{"compound": "free-standing monolayer 1H-MoS₂ with one Re_Mo substitutional defect and one adsorbed Nb atom", "system": "activated state for permeation through the membrane", "method": "r2SCAN+rVV10", "minimum Nb–Re distance [Å]": 2.56, "deformation energy of the sheet [eV]": 7.47}